First-principles data

amorphous InGaZnO4 (cooled at 270 K/ps), Zn atom (bonded to 4 O; 3.74 Å from the defect) at interstitial H (charge -1; as a hydroxyl; nearest metals Ga at 2.2 Å, Ga at 2.3 Å, Ga at 2.6 Å, Zn at 2.7 Å and Ga at 2.8 Å) by DFT (r2SCAN) (remark: not checked against measurements; a learned potential made the glass; metals trap two of the electrons, and in HSE06 such forms are almost never as stable as charge +1; includes a lasting rearrangement of the glass; without the cell's charged background, about 0.2 eV higher per unit of positive charge; with the core hole its sign may differ) -> initial-state ΔBE(Zn 1s) vs. the Zn mean in the defect-free film -0.38 eV, Zn 1s BE shift (initial state only, same atom, defective minus pristine) 0.20 eV